First-principles data

dissociative electron capture by gaseous TiCl4(PH3) to give TiCl3(PH3)⁻ and atomic chlorine by CCSD(T)//ωB97X-D3(BJ) (remark: not checked against measurements; a large triples correction) → thermochemical threshold E_th(0 K) 1.64 eV
hydroxylated α-cristobalite SiO2(101) (single silanols, 4.9 OH/nm²), band of the Si-O stretch of O bonded to La and Si (the lower in wavenumber of 2 such; one mode per cell) at the reacting site after the step La-O-H* + Hf(NMe2)4 → La-O-Hf(NMe2)3* + HNMe2 (earlier: LaCp3 binds at O-H and loses Cp as CpH, then H2O replaces the grafted group's Cp with OH, releasing CpH (twice)), 1.6 nm² cell by r²SCAN+rVV10 (remark: other bonds also changed, which the equation doesn't show; the product may have lower forms) → average length of the stretching bonds 1.590 Å, bond-projected interatomic force constant in Cartesian coordinates 30.9 eV/Å²
initially bare m-HfO2(-111) in which O has been exchanged for S, 5.3 per nm², recoil ejection of HfS from the surface, kick along the outward normal to the group HfS as a whole with ligands that it shared with its neighbours, which has 3 Hf-O, 2 Hf-S and 1 S-Hf bonds to the surface and whose Hf lies 1.44 Å below the highest atom, 1.31 nm² cell at 0 K, one trajectory after a recoil of 19.02 eV, the departing fragment being the kicked atoms with any ligands that hung on them, less any that have broken away by r²SCAN molecular dynamics (remark: may be off, as the trajectory didn't conserve energy well) → μ of the departing fragment within its integration spheres at 111.06 fs 0.00 Bohr magnetons, μ of the departing fragment within its integration spheres at 135.06 fs 0.00 Bohr magnetons, μ of the departing fragment within its integration spheres at 168.06 fs 0.00 Bohr magnetons, μ of the departing fragment within its integration spheres at 216.06 fs 0.00 Bohr magnetons, μ of the departing fragment within its integration spheres at 274.77 fs 0.00 Bohr magnetons, μ of the departing fragment within its integration spheres at 334.42 fs 0.00 Bohr magnetons
bare hex-La2O3(0001), ordered monolayer of the phosphonic acid C8H19O3P (R-PO(OH)2 → RPO3H* + H*, R = octyl, H* on a surface anion), 4.99 molecules per nm², 2 per cell by r²SCAN+rVV10 on rev-vdW-DF2 geometries (remark: not checked against measurements; protons moved, so the layer isn't quite the equation's product; includes a rearrangement of the surface) → monolayer formation energy per molecule from the uncoated substrate and the vapor (negative values favorable) -3.37 eV
a Si dangling bond (backed by two C and one O) near the interface of SiO2 on 3C-SiC(001), 0.8 Å into the 3C-SiC from interface 1, total charge 0, reaction: Si• + H2 → Si-H + H by DFT-HSE06 (remark: one path at one site in one model; may include a change elsewhere in the stack; this method missed its lab check) → energy at the top of the minimum-energy path relative to the unreacted neutral dangling bond and isolated H2 1.54 eV, total-energy change from separated reactants to separated products 1.10 eV
amorphous In-Ga oxide (In:Ga = 1:5), H atom (neighbours Ga at 1.65 Å (which has 4 O), In at 2.01 Å (5 O); nearest O at 2.65 and 2.75 Å) at an O vacancy holding one H (charge +1; as H on metal; the missing O was bonded to 1 In and 2 Ga; nearest metals Ga at 2.0 Å, In at 2.1 Å, Ga at 3.0 Å, Ga at 3.1 Å and Ga at 3.6 Å) by DFT-r2SCAN (remark: such values missed their lab check, which had only other elements; a learned potential made the glass) → ²H quadrupole coupling constant C_Q 0.057 MHz, quadrupolar asymmetry parameter η_Q 0.46
m-phase ZrO2 (P21/c) containing calcium at 6.25% and tantalum at 12.5% of all cations, stress-free, one quasi-random Zr26Ta4Ca2O64 cell by HSE06 on r²SCAN+rVV10 geometries (remark: not checked against measurements) → energy relative to the polar orthorhombic Pca2_1 phase -71.9 meV per formula unit
Si, arsenic–silicon complex (As_Si–Si_i), net spin 1 μB at charge 0 and 0 μB at charge -1 by DD-r²SCAN (remark: it has rearranged away from the named sites; such values missed their lab check) → photon energy of vertical emission on electron capture at charge 0, if radiative 0.27 eV, Franck-Condon photoionization energy for electron release from charge -1 0.51 eV, E_em for hole capture at q = -1 (vertical, if radiative) 0.64 eV, vertical photoionization energy for hole emission from charge state 0 0.88 eV
gaseous ReOBr, name: bromooxorhenium by G0W0@ωB97X-D3(BJ)//ωB97X-D3(BJ) (remark: not checked against measurements) → ionisation energy of occupied level 1, counted from the highest, degenerate levels grouped 8.3 eV, ionisation energy of occupied level 2, counted from the highest, degenerate levels grouped 9.1 eV, ionisation energy of occupied level 3, counted from the highest, degenerate levels grouped 9.4 eV, ionisation energy of occupied level 4, counted from the highest, degenerate levels grouped 9.7 eV, ionisation energy of occupied level 5, counted from the highest, degenerate levels grouped 11.6 eV, ionisation energy of occupied level 6, counted from the highest, degenerate levels grouped 11.6 eV
monolayer TaOBrI of NbOI2 type, Br-top and I-bottom, relaxed from a polar start by DFT-r2SCAN (remark: the same calculation in r2SCAN+rVV10 missed its lab check; it has no polar well) → chain-axis polar displacement of the metal ions 0.000 Å
initially clean Al(111) with 4.8 F atoms added per nm², recoil ejection of AlF from the surface, kick along the outward normal to the group AlF as a whole with ligands that it shared with its neighbours, which has 8 Al-Al and 1 F-Al bonds to the surface and whose Al lies 4.36 Å below the highest atom, 0.83 nm² cell at 0 K by PBEsol on r²SCAN geometries (remark: the same calculation in r2SCAN missed its lab check on differences between elements' cohesive energies) → neutral AlF removal energy at frozen geometry 5.00 eV
Cl adatom on free-standing monolayer SnO by DFT-HSE06 (remark: such sites, shapes and spins missed their lab check) → total magnetic moment (spin only) in charge state +1 0.0 Bohr magnetons, nearest-neighbor distance of the Cl atom (to Sn) in the +1 charge state 2.31 Å, out-of-plane height of Cl above the monolayer's outer atomic plane in the +1 charge state 1.87 Å, Bader partial charge on the Cl atom, cell charge +1 -0.58 e, total magnetic moment (spin only) in charge state 0 1 Bohr magnetons, nearest-neighbor distance of the Cl atom (to Sn) in the 0 charge state 2.54 Å